Calculated properties

Compound; Symmetry; System; Method; min. optical phonon freq. at Γ (imag. as negative) [cm-1]
InGa4PAs4; R3m, #160; (0001) in-plane biaxial strain of +1.5%; PET-OMAD-S+D3(BJ) (machine-learned potential); 33.55